Calculated properties

Q: What does HISS give for CaTiCl₅ (space group C2/c)?
A: The theoretical band gap E_g is 4.2 eV.

Task: estimate the DFT-PBEsol result for Zr₂CoGe (space group P2₁/m) ((010) in-plane biaxial strain of -1%).
Answer: DOS within ~0.2 eV of E_F 0.945 states/eV per atom, E_strained − E_unstrained 1.970 meV per atom and mean in-plane normal stress in the tension-positive convention -1.734 GPa

Q: What does mTASK give for ScNi₃Ga₂ (space group P6₃/mmc) (-3% strain along the [0001] axis, no transverse cell relaxation)?
A: The DOS within ~0.4 eV of E_F is 0.409 states/eV per atom.

Task: estimate the DFT-HSE06 result for LaAlS₃ (space group R3̄c) (+1.5% uniaxial deformation along [11̄00]) (remark: doubtful: the cells may differ in a second way, such as a distortion that only some of them made, so their differences needn't come from the stated change).
Answer: theoretical band gap E_g 2.2 eV

Task: estimate the PBEsol+DMFT result for RuInO₄ (space group P2₁/c) ((001) plane strained biaxially by +3%, remaining dimensions unchanged).
Answer: maximum dynamically screened moment of a d shell in the paramagnetic state 2.348 μB and maximum short-time (τ = 0) d-shell moment 2.675 μB

Q: What does HSE06+BSE give for HP-clinoenstatite magnesium metasilicate (+3.6% shear deformation between [001] and [010])?
A: The refractive index at 589 nm including excitonic effects is 1.720.
In the lab, unstrained MgSiO3 (enstatite) shows a refractive index of 1.65 (approximate average index).

Task: estimate the DFT-r2SCAN result for Ba₅SrTi₄O₁₄ (space group Amm2) (external pressure of 1.5 GPa).
Answer: longest Ba–neighbour distance in the first coordination sphere 2.854 angstrom and relative volume variation -1.088 %

Q: What does DFT-r2SCAN give for monoclinic Y2O3 (space group C2/m) (+4.5% biaxial strain in the (010) plane, other dimensions held)?
A: The mean nearest-neighbour distance is 2.283 angstrom, the minimum first-shell distance around Y is 2.248 angstrom and the longest Y–neighbour distance in the first coordination sphere is 2.865 angstrom.

Task: estimate the DFT-r2SCAN result for PtCoSn (space group C2/m).
Answer: net magnetic moment μ 0.5 μB per atom

Q: What does DFT-HSE06 give for La₃PtPd₈ (space group R3̄m)?
A: The V/N is 19 Å³/atom.

Q: What does DFT-r2SCAN give for PbAs₂O₆ (space group P3̄1m)?
A: The harmonic average of the effective mass of holes over crystal directions is 0.609 m_e.

Q: What does DFT-PBEsol give for HfAu₄Cd (space group C2/m)?
A: The DOS within ~0.2 eV of E_F is 0.317 states/eV per atom, the isotropic shear modulus μ (Hill approximation) is 39.54 GPa, the Young's modulus (Voigt–Reuss–Hill average) is 108.8 GPa, the Poisson's ratio from the Hill-averaged bulk and shear moduli is 0.375, the polycrystalline P-wave velocity is 3.458 km s⁻¹ and the transverse sound velocity v_t of the polycrystalline aggregate is 1.546 km s⁻¹.